DFT (r2SCAN) gives a Ga atom (bonded to 4 O; 3.72 Å from the defect) at an O vacancy (charge +2; the missing O was bonded to 3 In; nearest metals In at 2.2 Å, In at 2.3 Å, In at 2.4 Å, Zn at 2.8 Å and Ga at 3.4 Å) in InGaZnO4 (amorphous, quench rate = 3 K/ps) (remark: not checked against measurements; a learned potential made the glass; includes a lasting rearrangement of the glass; without the cell's charged background, about 0.2 eV higher per unit of positive charge; with the core hole its sign may differ) a Ga 1s XPS binding energy shift (initial-state approximation) referenced to the mean of all Ga sites in the defect-free film of 0.32 eV and a ΔE_B(Ga 1s, initial state) with respect to the same site in the defect-free cell of 0.07 eV.